Q: What does HSE06 + SOC give for the phosphorus impurity in a cavity of the amorphous Ti0.50(Si,Ge)0.50 overlayer at its contact with the Si0.5Ge0.5 substrate (site 3, neighbouring 2 Ti, 2 Ge and 2 Si, sample 17)?
A: The segregation energy E_seg from the bulk is -0.94 eV and the ΔΦBn is 0.075 eV.

Task: estimate the HSE06 + SOC result for Ga for Ge in the film (site 3, with 5 Ti, 1 Ge and 1 Si as neighbours) at a contact of amorphous Ti0.50(Si,Ge)0.50 on Si0.5Ge0.5, sample 13.
Answer: segregation energy E_seg from the bulk -0.65 eV and ΔΦBn 0.045 eV

Task: estimate the r2SCAN (VASP, relaxed, k points: 4) result for interstitial As in the amorphous film of an a-Ti0.50Si0.50/Si contact (site 3, 2 Ti and 6 Si neighbors, sample 6).
Answer: segregation energy E_seg from the bulk 0.37 eV, ΔΦBn 0.071 eV and volume change on adding the dopant 15.4 Å^3

Task: estimate the HSE06 + SOC result for B substituting for Si on the film side of the interface between Si and amorphous Ti0.50Si0.50 (sample 18, site 12, coordinated by 8 Ti and 1 Si).
Answer: segregation energy E_seg from the bulk 0.26 eV and ΔΦBn 0.013 eV

Task: estimate the r2SCAN (our DFT code, on VASP's structure) result for substitutional B on Si site 1 (1 Ge and 3 Si neighbors) in layer 3 of the a-Ti0.50(Si,Ge)0.50/Si0.5Ge0.5 interface (sample 13).
Answer: segregation energy E_seg from the bulk -0.22 eV and ΔΦBn 0.240 eV

Task: estimate the r2SCAN (VASP, relaxed) result for substitutional As on the Ge site coordinated by 1 Ti and 4 Ge (site 1) in an amorphous Ti0.33(Si,Ge)0.67 contact layer on Si0.5Ge0.5 (sample 2).
Answer: segregation energy E_seg from the bulk -1.02 eV, ΔΦBn -0.129 eV and volume change on adding the dopant 0.0308 Å^3

Q: What does HSE06 + SOC give for P substituting for Si on the film side of the interface between Si and amorphous Ti0.50Si0.50 (sample 6, site 10, coordinated by 4 Ti and 4 Si)?
A: The segregation energy E_seg from the bulk is -0.83 eV and the ΔΦBn is 0.000 eV.

Task: estimate the HSE06 + SOC result for Sb for Si in plane 2 (site 2, with 1 Ti and 4 Si as neighbours) at a contact of amorphous Ti0.50Si0.50 on Si, sample 26.
Answer: segregation energy E_seg from the bulk -0.57 eV and ΔΦBn -0.09 eV

Task: estimate the r2SCAN (VASP, unrelaxed) result for the selenium impurity in a cavity of the amorphous Ti0.50(Si,Ge)0.50 overlayer at its contact with the Si0.5Ge0.5 substrate (site 3, neighbouring 3 Ti, 1 Ge and 3 Si, sample 10).
Answer: segregation energy E_seg from the bulk 5.85 eV and ΔΦBn -0.04 eV